Calculated properties

Sb2Se3, 2D slab
functional: HSE06@PBE
ionization potential (IP): 5.35 eV

CdCoBr4, 2D slab, biaxially strained in plane by -1%
functional: DFT (PBE)
ionization potential (IP): 6.20 eV

AgInI2, sheet
functional: DFT (PBE)
ionization potential (IP): 5.59 eV

ZnSnS2, 2D slab
functional: r2SCAN meta-GGA
remark: doubtful
ionization potential (IP): 6.20 eV

HfTiS6, 2D slab, biaxially strained in plane by -1%
functional: HSE06 hybrid DFT
remark: doubtful
ionization potential (IP): 6.21 eV

SnSb2Te4, 2D slab, uniaxial strain of +1.5% in the sheet plane, transverse to the shortest primitive vector
functional: DFT-LDA
ionization potential (IP): 5.12 eV

ZrSn3S4Se4, sheet
functional: DFT (PBE)
remark: doubtful
ionization potential (IP): 6.04 eV

Ge2SeTe, 2D slab, biaxially strained in plane by +0.5%
functional: rev-vdW-DF2
ionization potential (IP): 4.53 eV

SnO, 2D slab, biaxially strained in plane by +2%
functional: DFT (PBE)
ionization potential (IP): 5.34 eV

BiSbS3, 2D slab
functional: PBEsol+D3(BJ)
remark: doubtful
ionization potential (IP): 5.97 eV

WSSe, 2D slab
functional: DFT (PBE)
ionization potential (IP): 5.36 eV

PtPdS4, sheet, +3% biaxial strain in its plane
functional: DFT (PBE)
ionization potential (IP): 6.20 eV

Sb2STe2, 2D slab, biaxially strained in plane by +1.5%
functional: LAK
remark: doubtful
ionization potential (IP): 6.15 eV

In3GaTe2Se2, 2D slab
functional: PBE+D3
remark: doubtful
ionization potential (IP): 5.58 eV

Sb2SeTe2, sheet, +0.75% uniaxial strain along a shortest lattice vector
functional: r²SCAN+D3(BJ)
remark: doubtful
ionization potential (IP): 5.12 eV

NbOBrI, sheet, -1.5% biaxial strain in its plane
functional: HSE06@PBE
ionization potential (IP): 5.64 eV